First-principles data

* reaction MoCp(CO)(NO)* → MoCp(CO)* + NO* on Mo(111): harmonic transition-state theory on r2SCAN+rVV10//rev-vdW-DF2 (remark: the same calculation in rev-vdW-DF2 missed its lab check on barriers; an adsorbate's ring lies on the surface, and has nearly left its metal; the saddle has no imaginary mode on a rigid slab) log10 of the backward rate constant in s⁻¹ (300 °C, per site at unit coverages) 9.7
* reaction Zr(Cp)* + H* → Zr* + CpH* on Al-terminated D023-ZrAl3(110): harmonic transition-state theory on r2SCAN+rVV10//rev-vdW-DF2 (remark: the same calculation in rev-vdW-DF2 missed its lab check on barriers; only an estimate, as no saddle converged) log10 of the backward rate constant in s⁻¹ (300 °C, per site at unit coverages) 1.1